Simulation summary

r²SCANh gives Sr2AgGe3(PO4)6 in P1, #1 a volume per atom of 12.1 Å^3/atom.
DFT-r2SCAN predicts that V_O× in pyrochlore yttrium hafnate (O-rich) has an energy of formation of 4.84 eV.